First-principles data

[DFT (PBE)] Si3Ge2C3(1 1 0) slab (space group Fmm2, #42), 4.7 Å film (remark: doubtful: it includes the strain energy of another functional's geometry): surface energy = 1.17 J/m²
[DFT (PBEsol)] PdTiSi2(0 1 0) slab (space group Pmc2_1, #26), 14.3 Å film: surface energy = 1.58 J/m²
[SevenNet-l3i5+D3(BJ) (machine-learned potential)] YbBaPBr(11-20) slab (space group R3m, #160), 8.9 Å film: surface energy = 0.74 J/m²
[r2SCAN+rVV10] TiSi(1 0 0) slab (space group Cmmm, #65), 3.6 Å film (remark: doubtful: it includes the strain energy of another functional's geometry): surface energy = 1.79 J/m²
[DFT (PBE)] rhombohedral Bi(11-20) slab (space group R-3m, #166), 4.6 Å film: surface energy = 0.23 J/m²; vs measured: Bi (phase not stated): mean surface energy 0.501 J/m² (509 to 518 K)
[DFT (r2SCAN)] RuIrO4 (space group Cmmm), (010) surface, 12.6 Å film: surface energy = 1.57 J/m²
[PET-OMat-S (machine-learned potential)] VPb2YO6(0 1 0) slab (space group Amm2, #38), 9.3 Å film: surface energy = 0.56 J/m²
[WC] fcc Cu(0 0 1) slab, 14.3 Å film (remark: doubtful: it includes the strain energy of another functional's geometry): surface energy = 1.81 J/m²; vs measured: Cu (Fm-3m): mean surface energy 1.72 J/m² (polycrystal)
[DFT (PBEsol)] NiRuGeSi(1 0 0) slab (space group P2_1, #4), 9.4 Å film (remark: doubtful: it includes the strain energy of another functional's geometry): surface energy = 1.80 J/m²
[LAK] zinc-blende CdTe(1 1 0) slab (space group F-43m, #216), 4.7 Å film (remark: doubtful: it includes the strain energy of another functional's geometry): surface energy = 0.24 J/m²
[DFT (r2SCAN)] AlGa2As3(0 1 0) slab (space group Imm2, #44), 18.1 Å film: surface energy = 0.70 J/m²
[DFT (r2SCAN)] fluorite-type CoSi2(1 1 1) slab, 15.3 Å film: surface energy = 1.67 J/m²